DFT results

PdPt5Cu4 (space group P2/m) / r²SCAN (remark: doubtful: it includes the strain energy of another functional's geometry) / ΔH_mix relative to Pt₃Cu₂ (R-3m) and Pd₃Cu₂ (R-3m): -19.67 meV/atom
intermetallic Pd₅PtCu₄ (space group P2/m) / MS1 (remark: doubtful: it includes the strain energy of another functional's geometry) / ΔH_mix relative to Pt₃Cu₂ (R-3m) and Pd₃Cu₂ (R-3m): -2.966 meV/atom